Calculated properties

rev-vdW-DF2 gives the band of the antisymmetric Si-C stretch of CH3 bonded to Si (mixed with the rock of CH3 bonded to Si; 2 modes per cell) at the reacting site after the step SiMe3(NMe2) → SiMe3* + NMe2* on bare Al(111) surface (A_cell = 1.1 nm²) (remark: the product may have lower forms) an average length of the bonds undergoing the stretching vibration of 1.896 Å.
GGA-PBEsol gives the band of the antisymmetric C-H stretch of CH3 bonded to Si (4 modes per cell) at the reacting site before the step O-H* + O-SiMe2(NMe2)* → (O)2SiMe2* + HNMe2 (earlier: SiMe2(NMe2)2 binds at O-H and loses NMe2 as HNMe2) on hydroxyl-terminated α-Al2O3(0001) (15.3 μ-OH/nm²) (A_cell = 1.4 nm²) an average length of the bonds undergoing the stretching vibration of 1.104 Å.